Computed values

## Sr2Ca2MgCdP4 (space group Cm)
DFT (PBEsol) results
remark: doubtful
static relative permittivity: 17.1

## Sc2InN3 (space group C2/c), neutral vacant Sc site (site 2 of 2), supercell of 36 atoms
hybrid DFT (HSE06) results
remark: doubtful: a missing or small moment may come from starting with too little spin, or none
calculated widest DOS gap near the Fermi level E_F: 2.651 eV

## LaY5As5P (space group Cm)
DFT (PBEsol) results
density of electronic states g(E) within roughly 0.4 eV on either side of the Fermi level: 0.141 states/eV per atom
mixing enthalpy with respect to C2/m LaY5As6 and C2/m LaY5P6: 1.653 meV/atom

## Ca2Pb2TeS3 (space group I4/mmm)
hybrid DFT (HSE06) results
calculated band gap E_g: 1.21 eV